Calculated properties

formula & symmetry & method & absorption threshold for vertical transitions at α = 1 μm⁻¹ [eV] & computed optical absorption onset relative to E$_{g}$ [eV] & absorption threshold for vertical transitions at α = 10 μm⁻¹ [eV] & α at 589 nm (direct transitions only) [per μm] & ideal solar cell efficiency for a 0.5 μm thick absorber with direct absorption only [%] \\
\hline
Li$_{3}$TaO$_{4}$ & C2/m, no. 12 & r2SCAN shifted to the HSE06 gap & 4.51 & 0.30 & 6.02 & 0.00 & 0.0 \\
Ba$_{5}$Eu$_{8}$Zn$_{4}$O$_{21}$ & I4/m, no. 87 & r2SCAN shifted to the HSE06 gap & 3.08 & 0.02 & 3.19 & 0.00 & 3.7 \\
FrKMnCl$_{4}$ & P2$_{1}$/m, no. 11 & r2SCAN+U+rVV10 shifted to the HSE06 gap & 5.46 & 0.26 & 6.56 & 0.00 & 0.0 \\
SrSeO$_{3}$ & P2$_{1}$/c, no. 14 & r2SCAN+rVV10 shifted to the HSE06 gap & 5.90 & 0.01 & 6.07 & 0.00 & 0.0 \\
C15H14BrN2O3V & Pc & r2SCAN+rVV10 shifted to the HSE06 gap & 3.38 & 0.02 & 3.42 & 0.00 & 1.8 \\
NH$_{4}$KI$_{2}$ & I4$_{1}$/amd, no. 141 & r2SCAN shifted to the HSE06 gap + spin-orbit coupling & 4.43 & 0.02 & 5.48 & 0.00 & 0.0 \\
Ca$_{3}$MoO$_{6}$ & R-3, no. 148 & r2SCAN shifted to the HSE06 gap & 4.13 & 0.11 & 4.35 & 0.00 & 0.0 \\
Co(NO$_{3}$)$_{2}$·2H$_{2}$O & P2$_{1}$/c, no. 14 & r2SCAN+U+rVV10 shifted to the HSE06 gap & 4.52 & 0.18 & 5.02 & 0.00 & 0.0 \\
hexagonal BaH$_{2}$ & - & r2SCAN shifted to the HSE06 gap & 3.73 & 1.06 & 3.90 & 0.00 & 0.3 \\
CsLiGd$_{2}$S$_{4}$ & Cmcm, no. 63 & r2SCAN+rVV10 shifted to the HSE06 gap & 3.23 & 0.42 & 3.74 & 0.00 & 2.6 \\
C12H24MnN10O10 & P-1 & r2SCAN+rVV10 shifted to the HSE06 gap & 5.48 & 1.66 & 5.51 & 0.00 & 0.0 \\
Na2Al2Se3S & C2 & r2SCAN+rVV10 shifted to the HSE06 gap & 4.05 & 0.14 & 4.97 & 0.00 & 0.0 \\
Al$_{2}$VCl$_{8}$ & C2/c, no. 15 & r2SCAN+U+rVV10 shifted to the HSE06 gap & 5.55 & 0.94 & 6.54 & 0.00 & 0.0 \\
Cr$_{2}$V$_{4}$O$_{13}$ & P2$_{1}$/c, no. 14 & r2SCAN+U shifted to the HSE06 gap & 3.47 & 0.06 & 3.79 & 0.00 & 1.3 \\
tetragonal F7 K2 Mg2 Rb1 & I4/mmm, tetragonal & r2SCAN shifted to the HSE06 gap & 9.15 & 0.16 & 9.72 & 0.00 & 0.0 \\
Ce$_{2}$NCl$_{3}$ & Ibam, no. 72 & r2SCAN+U shifted to the HSE06 gap & 3.84 & 0.00 & 5.57 & 0.00 & 0.1 \\